Calculated properties

| Compound | Symmetry | Theory | Result | experimental value |
|---|---|---|---|---|
| ordered Ga0.2Al0.8N | I4/m, tetragonal | r2SCAN | directionally averaged hole effective mass (harmonic mean) 0.587 m_e | - |
| Li2O | P42/mnm, tetragonal | HSE06+BSE | Eb (lowest direct exciton) 0.680 eV; lowest optically allowed excitonic transition energy 4.562 eV; refractive index n at 589 nm with electron-hole interaction 1.850 | Li2O (antifluorite (C1), Fm-3m): refractive index 1.644 (at 589 nm) |